Simulation summary

Q: What does r2SCAN meta-GGA give for the (001) MoNb$_{2}$BaO$_{6}$ surface in Cmcm (remark: may be polar)?
A: The surface energy is 1.40 J/m².